gas-phase reaction BMe2(CF3) → BMe2 + CF3 by a collision-limit estimate on ωB97M-V//PBE0-D3(BJ) (remark: not checked against measurements) -> maximum possible log10 k∞ at 200 °C, k∞ in s⁻¹ -30.9, maximum possible log10 k∞ at 300 °C, k∞ in s⁻¹ -22.2, maximum possible log10 k∞ at 400 °C, k∞ in s⁻¹ -16.1
gas-phase dissociative ionization e⁻ + Co(OMe)2 → Co(OMe)⁺ + OCH3 + 2 e⁻ by B2GP-PLYP-D3(BJ)//ωB97X-D3(BJ) (remark: not checked against measurements) -> thermochemical threshold at 0 K 11.56 eV
gas-phase dissociative electron attachment e⁻ + BEt2Cl → BEt2 + Cl⁻ by ωB97M-V//ωB97X-D3(BJ) (remark: not checked against measurements) -> thermochemical threshold at 0 K 1.86 eV
single gas-phase pair of neutral P and Kr atoms, lowest electronic state found, classical scattering by the repulsive part of the potential, by centre-of-mass energy by scalar-relativistic ωB97M-V (remark: not checked against measurements) -> transport cross-section σ_tr at E = 100 eV 3.96 Å², transport cross-section σ_tr at E = 300 eV 2.25 Å², transport cross-section σ_tr at E = 1000 eV 1.07 Å², transport cross-section σ_tr at E = 3000 eV 0.502 Å²
amorphous Al₂O₃ with 7.2 OH/nm², reaction O-[C4H12NSi]* + Mo(NtBu)2(NMe2)2 → O-Mo(NtBu)2(NMe2)* + [C4H12NSi]NMe2 (Mo(NtBu)2(NMe2)2 = bis(tert-butylimido)bis(dimethylamido)molybdenum) at a full inhibitor layer of bis(dimethylamino)dimethylsilane (bound by SiMe2(NMe2)2 + H* → SiC4H12N* + C2H7N; 1.8 per nm²), less one molecule per cell,, 1.11 nm² cell, gas at 10 Pa by transition-state theory on r²SCAN+rVV10 (remark: not checked against measurements; an unconfirmed saddle; crowded by its periodic images; one patch of a glass that a learned potential made; other bonds change too; the slab has a lower form; with estimated vibrations) -> log10 of the site-normalized net reaction rate in s⁻¹ at 150 °C, with competing channels neglected -12.6, log10 of the site-normalized net reaction rate in s⁻¹ at 250 °C, with competing channels neglected -11.7, log10 of the site-normalized net reaction rate in s⁻¹ at 350 °C, with competing channels neglected -11.1
silicon-I, carbon interstitial (Cᵢ), in its lowest form at each charge by hybrid DFT (HSE06) -> relaxation volume for q = +1, E_F at the VBM 9.4 Å^3, defect relaxation volume in charge state +1 at E_F = E_CBM 6.6 Å^3, biaxial strain coefficient of the defect formation energy ((001) plane, tensile positive), lowest value over all orientations, charge state +1, Fermi energy at the valence-band edge -150 meV/%, biaxial strain coefficient of the defect formation energy ((001) plane, tensile positive), highest value over all orientations, charge state +1, Fermi energy at the valence-band edge 82 meV/%, lowest slope of formation energy vs. tensile strain among defect orientations, uniaxial stress along [110], charge +1, Fermi level at the valence band maximum -70 meV/%, max. dE_f/dε over orientations (uniaxial stress ∥ [110], tensile ε > 0, q = +1, E_F = E_VBM) 92 meV/%
alpha-quartz SiO2 [P3221], Zr on Si's site next to a vacancy of O, charge -1, spin 1/2, about C1 symmetry, nucleus: Zr with 3 O at 1.98 to 2.01 Å, part of the defect and with the most spin by hybrid DFT (HSE06) (remark: not checked against measurements) -> ⁹¹Zr quadrupole coupling constant C_Q 39.2 MHz, electric field gradient asymmetry parameter 0.76
ALD surface step CH₃OH* + F* → CH₃O* + HF* on Mo(110) with 10.7 nm⁻² of preadsorbed F, 1.12 nm² cell by harmonic transition-state theory on RPBE//rev-vdW-DF2 (remark: the layer rearranges into a lower form than its reference; the layer rearranges into a higher form than its reference, and a lower one may exist; the layer has a lower arrangement that the search missed) -> log10 of the forward reaction rate per site in s⁻¹ at unit coverages and 200 °C 13.0, log10 of the forward reaction rate per site in s⁻¹ at unit coverages and 300 °C 13.1, log10 of the forward reaction rate per site in s⁻¹ at unit coverages and 400 °C 13.1
gaseous LuI2⁻, singlet, anion of: lutetium diiodide by ωB97X-D3(BJ) -> central atom–ligand distance d(Lu–I) 2.813 Å, I–Lu–I valence angle 180 degrees
S-site CH substitutional in a freestanding trigonal-prismatic (2H) WS₂ monolayer by r²SCAN+rVV10 -> favored charge state with the Fermi energy at the gap centre -1 e
IGZO [No. 10], zinc-site lithium adjacent to oxygen-site nitrogen (Li(Zn)–N(O)), with its cations ordered, in its lowest form at each charge by DFT (r2SCAN) (remark: not checked against measurements) -> relaxation volume for q = -1, E_F at the VBM -1.4 Å^3, defect relaxation volume in charge state -1 at E_F = E_CBM -4.6 Å^3
a-InZnO (In:Zn = 1:1), O atom (bonded to 2 In and 2 Zn; 3.63 Å from the defect) at an O vacancy (charge 0; the missing O was bonded to 1 In and 3 Zn; nearest metals Zn at 1.4 Å, Zn at 1.8 Å, Zn at 1.9 Å, In at 2.3 Å and Zn at 3.0 Å) by DFT (r2SCAN) (remark: such values missed their lab check; a learned potential made the glass) -> ¹⁷O QCC (C_Q) 2.31 MHz, quadrupolar asymmetry parameter η_Q 0.65
intermediate in the aqueous cleavage of the Zn-O bond of Zn(OH)(H2O)2-OZn(OH)(H2O)2 (a cluster model of an oxide of In, Ga, Zn or Sn, such as IGZO or ITO) by acetic acid, 3 further explicit waters, etchant at 1 mol/L, a path on which the metal first binds the new group; at this point: with the bond whole and a new group other than water on the metal by ωB97M-V/SMD//B3LYP-D4 -> WBI of the Zn–O bond to the leaving group 0.19, q_IAO(central Zn) 1.55 e, IAO-derived partial atomic charge on the O being displaced -1.19 e
AlN [P63mc], Fe on Al's site at the threading screw (c-type) dislocation, Burgers vector [0001], line along [0001], lowest core structure found, one defect per 10.0 Å of line by DFT (r2SCAN) (remark: this method missed its lab check in Si) -> defect–dislocation interaction energy at defect charge q = 0, with attraction counted as positive 1.78 eV, defect–dislocation interaction energy at defect charge q = -1, with attraction counted as positive 2.39 eV
CH₃NC(CH₃)NCH₂* on ScSi(010) (Sc/Si termination, cell with c < a < b) by detailed balance with unit sticking on RPBE//rev-vdW-DF2 (remark: the same calculation in rev-vdW-DF2 missed its lab check on binding energies; the program warned about an electronic state) -> log10(k_des/s⁻¹) at 200 °C -4.1, log10(k_des/s⁻¹) at 300 °C -0.1, log10(k_des/s⁻¹) at 400 °C 2.6
normal As-As bond close to the interface between Al₂O₃ and the As-terminated In₀.₅Ga₀.₅As(001) surface, 1.2 Å into the In0.5Ga0.5As from interface 1, the upper As-terminated (001) face of In0.5Ga0.5As against Al2O3, at a site bonded to 1 As + 1 Ga + 1 In by HISS (remark: one site in one model; the same calculation in HSE06 missed its lab check) -> defect transition level (+1/0) above E_V of In₀.₅Ga₀.₅As 0.07 eV
process HCl + GaCl₂(NH₂)(H₂O) → NH₃ + GaCl₃(H₂O) in the aqueous phase, undissociated molecules at 1 mol/L in pure water, no explicit solvent by PBE0-D3(BJ)/SMD//B3LYP-D4 (remark: checked against only a few measurements) -> ΔG_rxn at 25 °C -8.3 kJ/mol
gas-phase reaction Si(NEt2)4 + H2S → Si(NEt2)3(SH) + HNEt2 by transition-state theory on ωB97M-V//PBE0-D3(BJ) (remark: not checked against measurements; the barrier from the reactants' complex may be much higher) -> base-10 logarithm of the per-molecule reaction rate in s⁻¹ at 200 °C and p(co-reactant) = 100 Pa -18.6, base-10 logarithm of the per-molecule reaction rate in s⁻¹ at 300 °C and p(co-reactant) = 100 Pa -15.1, base-10 logarithm of the per-molecule reaction rate in s⁻¹ at 400 °C and p(co-reactant) = 100 Pa -12.6
beta-silicon nitride, oxygen interstitial adjacent to an oxygen interstitial (Oᵢ–Oᵢ), charge -1, spin 1/2, about C1 symmetry, nucleus: O with 2 Si at 1.64 to 1.69 Å, part of the defect, 2.24 Å from the atom with the most spin by PBEsol on HSE06 geometries -> isotropic hyperfine parameter a for ¹⁷O -25.1 MHz, axial component of the ¹⁷O hyperfine tensor, (A∥ − A_iso)/2 -17.1 MHz, electric quadrupole interaction constant eQV_zz/h of O-17 -3.78 MHz, ∫(ρ↑ − ρ↓) dV over the atom's Voronoi cell 0.100 electrons
CH₃CHCH₂(ads) → CH₂CHCH₂(ads) + H(ads) on CoSi₂(110) with mixed Co/Si termination by harmonic transition-state theory on RPBE//rev-vdW-DF2 -> log10 of the forward rate coefficient in s⁻¹ at 200 °C 3.1, log10 of the forward rate coefficient in s⁻¹ at 300 °C 4.8, log10 of the forward rate coefficient in s⁻¹ at 400 °C 6.0, log10(k_rev/s⁻¹) at 300 °C, per site at unit coverages 9.6, log10 of the reactive sticking coefficient at 300 °C -8.2
the gas-phase reaction Pt(acac)2 → Pt(CH3C(O)CHCO)(acac) + CH3, acac: acetylacetonate by PBE0-D3(BJ) (remark: not checked against measurements) -> heat of reaction, ΔH, at 298 K 320.7 kJ/mol, entropy of reaction at 298 K and 1 bar 186 J/(mol K)
substrate-free 1L-SnO with one adsorbed O atom by dielectric-dependent range-separated hybrid r²SCAN (remark: one charge is never the lowest in HSE06 (negative U); such values missed their lab check) -> (-1/0) acceptor level above the valence band 3.61 eV, (-1/0) acceptor level below the conduction band 2.01 eV, (0/-1) charge transition level relative to the vacuum level -3.44 eV, (-2/-1) double acceptor level above the valence band 3.13 eV, (-2/-1) double acceptor level below the conduction band 2.49 eV, (-1/-2) charge transition level relative to the vacuum level -3.92 eV
aqueous reaction H2O + H16Si10 (SMILES [SiH2]1[SiH]2[SiH2][SiH]3[SiH2][SiH]1[SiH2][SiH]([SiH2]2)[SiH2]3) → H18OSi10 (SMILES O[SiH]1[SiH2][SiH]2[SiH2][SiH]([SiH3])[SiH2][SiH]([SiH2]1)[SiH2]2), undissociated molecules at 1 mol/L in pure water, no explicit solvent by LC-ωPBE-D3(BJ)/SMD//B3LYP-D4 (remark: checked against only a few measurements) -> ΔG_rxn at 25 °C -3.9 kJ/mol
dissociative attachment process e + MoH₂Cl → Cl + MoH₂⁻ in the gas phase by B2GP-PLYP-D3(BJ)//ωB97X-D3(BJ) (remark: not checked against measurements) -> thermochemical threshold at 0 K 3.04 eV